formula  space group  method  result
RbNa2LiH4  #63  DFT-r2SCAN  avg. Bader charge (Rb) 0.76 e; avg. Bader charge (Na) 0.83 e; avg. Bader charge (Li) 0.86 e; avg. Bader charge (H) -0.82 e
Sc4Ru7As6  #229  DFT-r2SCAN  avg. Bader charge (Sc) 1.65 e; avg. Bader charge (Ru) -0.41 e; avg. Bader charge (As) -0.62 e
BaFe2Nb2O9  Fmm2  r2SCAN+U  avg. Bader charge (Ba) 1.58 e; avg. Bader charge (Fe) 1.88 e; avg. Bader charge (Nb) 2.90 e; avg. Bader charge (O) -1.24 e
CsRbCdBr4  P21/m  r2SCAN+rVV10  avg. Bader charge (Cs) 0.86 e; avg. Bader charge (Rb) 0.85 e; avg. Bader charge (Cd) 0.97 e; avg. Bader charge (Br) -0.67 e
PbBiBS4  #4  r2SCAN+rVV10  avg. Bader charge (Pb) 1.10 e; avg. Bader charge (Bi) 1.34 e; avg. Bader charge (B) 1.77 e; avg. Bader charge (S) -1.05 e
Y4Cu2Ga5  P2/m  DFT-r2SCAN  avg. Bader charge (Y) 1.57 e; avg. Bader charge (Cu) -1.00 e; avg. Bader charge (Ga) -0.86 e
Li3GaSiO5  Pna21  DFT-r2SCAN  avg. Bader charge (Li) 0.90 e; avg. Bader charge (Ga) 1.93 e; avg. Bader charge (Si) 3.30 e; avg. Bader charge (O) -1.58 e
potassium hydroxide (KOH)  #14  DFT-r2SCAN  avg. Bader charge (K) 0.84 e; avg. Bader charge (O) -1.37 e; avg. Bader charge (H) 0.53 e